Computed values

The etch step *AlF2 + *F → AlF3(g) (the Al is an adatom, and takes F from the terrace) on Al(111) with its terrace covered by 3.6 F per nm² (surface unit cell of 1.10 nm²) was studied in RPBE//r2SCAN+rVV10 (remark: not checked against measurements), where its ΔE to the separated products equals -0.04 eV, its energy change of the surface reaction up to the adsorbed products, without desorption equals -0.49 eV, its desorption energy of the volatile product equals 0.45 eV, its reaction energy to the adsorbed product in its lowest form found equals -0.85 eV and its ΔE_des of the volatile product from its most stable adsorbed configuration located equals 0.82 eV.

Within optB88-vdW//rev-vdW-DF2, the reaction SiHCl2* → SiHCl* + Cl* on Ni-terminated δ-Ni2Si(100) (axes b < a < c) (remark: not checked against measurements) is found to have a surface reaction energy ΔE, each adsorbate in its own cell of -0.06 eV.

The reaction H* + H* → H2(g) (recombinative desorption) at neighbouring atoms of two dimers in one row (Si-H and Si-H) on otherwise clean silicon(001)-2×1 with one arsenic atom in the nearest like top site not bonded to the site (surface cell area 2.36 nm²) was studied in RPBE//r2SCAN+rVV10 (remark: not checked against measurements; a bare dimer is flat rather than buckled in some state), where its reaction energy including product desorption equals 1.47 eV and its pre-desorption reaction energy (to adsorbed products) equals 1.93 eV.

the elementary step TaNF* → TaF* + N* over the nitrogen-terminated (101̄1) facet of ε-phase TaN was studied in optB88-vdW//rev-vdW-DF2 (remark: this method puts whole depositions too far uphill), where its surface reaction energy ΔE, each adsorbate in its own cell equals 0.90 eV.

Within RPBE//rev-vdW-DF2, the splitting of surface-bound PH₂ into surface-bound PH and one hydrogen adatom on the nickel/silicon-terminated (010) face of NiSi (b the shortest axis, c the longest) (remark: not checked against measurements) is found to have a surface reaction energy ΔE, each adsorbate in its own cell of -0.55 eV.

The reaction O-H* + CoCp2 → O-Co(C5H5)* + CpH (CoCp2 = bis(cyclopentadienyl)cobalt) at a full inhibitor layer of bis(dimethylamino)dimethylsilane (bound by SiMe2(NMe2)2 + H* → SiC4H12N* + C2H7N; 2.1 per nm²), less one molecule per cell, on OH-terminated amorphous SiO₂ (4.1 OH nm⁻²) (1.45 nm² surface unit cell) was studied in HSE06-D3(BJ)//r2SCAN+rVV10 (remark: not checked against measurements; one patch of a glass that a learned potential made; the reference layer relaxed to a lower form; the slab has a lower form), where its reaction energy from the separated reactants to the adsorbed products equals -0.33 eV and its energy of the separated products relative to the separated reactants equals 0.46 eV.

Within r2SCAN+rVV10//rev-vdW-DF2, the dissociation step *Mo(CO)₂(NO) → *Mo(CO)(NO) + *CO on the (321) facet of Mo (remark: this method puts whole depositions too far uphill) is found to have a surface reaction energy ΔE, each adsorbate in its own cell of 0.01 eV.

the reaction CH3C* → CH3* + C* on Si-terminated TiSi(210) (axes b < c < a) was studied in optB88-vdW//rev-vdW-DF2 (remark: not checked against measurements; the surface itself rearranges), where its surface reaction energy ΔE, each adsorbate in its own cell equals 0.86 eV.